We ran r2SCAN on r2SCAN+rVV10 geometries on a C atom (bonded to 3 H and O) of intact adsorbed SiMe3(OMe) on pristine p(2×2)-reconstructed Ge(100) with buckled dimers (surface coverage 0.78 nm⁻²) and found that its ground-state Bader charge of C is 0.41 e, its Q_Bader of C (final state, incl. core-hole charge) is -0.65 e and its Bader electron gain ΔN of the adsorbate in response to core ionization (overestimates the transferred charge) is 0.19.

When an O atom (bonded to 2 In and 2 Zn; to 3 In and 1 Zn without the defect; 3.40 Å from the defect) at an O vacancy (charge +2; the missing O was bonded to 2 In and 2 Zn; nearest metals Zn at 2.1 Å, Zn at 2.5 Å, In at 2.5 Å, Zn at 2.9 Å and In at 2.9 Å) in amorphous In-Zn mixed oxide with a molar In-to-Zn ratio of 1:3 is calculated with HSE06 on r2SCAN geometries (remark: such values missed their lab check; a learned potential made the glass; includes a lasting rearrangement of the glass), the ¹⁷O QCC (C_Q) is 2.84 MHz.